Ba4As2Te (I-42d); r²SCANh; average volume per atom 37.4 Å^3/atom
BeHfN2 (P3m1); a search for surface states (r²SCAN); computed energy range of the band gap covered by surface states 0.13 eV; computed energy by which filled surface states extend into the bandgap 0.00 eV; computed intrusion of empty surface bands into the bulk gap 0.13 eV
GaN7Sc7 (P3m1); r2SCAN meta-GGA (remark: the magnetic order is undecided); site magnetic moment (max.) 0.08 μ_B; μ0M 0.02 T; Fermi-level spin polarization magnitude 34 %
HMo3N3 (P321); r2SCAN meta-GGA; compression modulus 260 GPa
CdPb2S3 (C2/m); r²SCAN+rVV10; average volume per atom 24.1 Å^3/atom
double perovskite barium yttrium niobate; PBEsol, with faces that a learned potential relaxed and DFT didn't; formation energy of a 5 nm nanoparticle from MLIP-relaxed slabs (no DFT relaxation) -3.028 eV/atom
KMnO(PO4) (Pna21); r²SCAN+U; shear modulus G 67 GPa; modulus of elasticity 165 GPa
Os3Ru (P6_3/mmc); revTPSS; enthalpy of formation -0.01 eV/atom
niobium(III) nitride (NbN) (P-62m), (11-20) face; r2SCAN meta-GGA; surface energy 2.82 J m-2
Be2AsI (I-42d); r2SCAN meta-GGA; net magnetization 0.00 μB/atom
AlHf2Zr (I4/mmm); r2SCAN meta-GGA; compression modulus 106 GPa
Pt13Te23 (P31m); r²SCAN+rVV10; net magnetization 0.00 μB/atom
NbSbO5 (Cc); r²SCAN+rVV10; enthalpy of formation -2.23 eV/atom
MgHf2N2 (P-3m1); r2SCAN meta-GGA; net magnetization 0.00 μB/atom
Au5Ge3La2 (101) (Ibam); the study of adsorption in HSE06+D4 (starting from r²SCAN's structures); HSE06+D4 adsorption energy of oxygen -0.29 eV
Ca5O13V3 (P1); r²SCAN+rVV10; average volume per atom 13.3 Å^3/atom
MoO4Pd (C2/c); r²SCAN+U; mass density 4.55 g/cm^3; decomposition energy ΔEd (compound minus competing phases) 76 meV/atom
MgN2Sc6 (P-3m1); r2SCAN meta-GGA; computed bandgap energy 0.00 eV
AlWO4 (C2/m), (20-1) surface, slab: large; the study of adsorption in HSE06+D4 (starting from r²SCAN's structures); E_ads of CO (HSE06+D4) -0.74 eV
LaNiZn (11-21) (P-62m), different cut, spin-unpolarized; DFT (PBEsol); surface energy 1.14 J m-2
AuLaPtSn2 (P2_1/m); r2SCAN meta-GGA; net magnetization 0.00 μB/atom
BiO6Sc3 (Ia-3); HSE06 hybrid DFT; computed bandgap energy 3.09 eV
Y2O3 (Pn-3m); r2SCAN meta-GGA; mass density 4.98 g/cm^3; decomposition energy ΔEd (compound minus competing phases) 504 meV/atom; crystal binding energy relative to isolated atoms 6.72 eV/atom; N(EF) 0.11 per eV per atom; vs experiment: Y2O3 (Ia-3): density = 5.01 g/cm³ (theoretical density); Y2O3 (cubic, Ia-3): cohesive energy = 7.2726 eV per atom (0 K)
Co4CrMn3S8 (P-4); HSE06 hybrid DFT; computed bandgap energy 1.42 eV
Al4Cs2NiSi2 (I4/mmm); r²SCAN+rVV10; average volume per atom 23.2 Å^3/atom
LiAlTe2 (P-4m2), face: (0 0 1); r²SCAN+rVV10; A({001})/A_total from the Wulff construction 11 %
I19IrLi2O14Y14 (P-1); r2SCAN meta-GGA; compression modulus 31 GPa
MgPt6Ti (Fm-3m); r2SCAN meta-GGA; compression modulus 235 GPa
Cd(OH)Cl (R3m), gap: HSE06, wavelength: 589, thickness: 500; an independent-particle absorption spectrum (r²SCAN+rVV10, shifted to HSE06's gap); computed energy of the absorption threshold above the fundamental gap 0.58 eV; index of refraction at 589 nm 1.86; Δn(589 nm) 0.019
CrGaO4 (Cmcm); r²SCAN+U; average volume per atom 11.1 Å^3/atom
D023 titanium trialuminide (112) (I4/mmm); r2SCAN meta-GGA; work function Φ 4.27 eV
AgGa5Te8 (P-42m); HSE06+D3; enthalpy of formation -0.35 eV/atom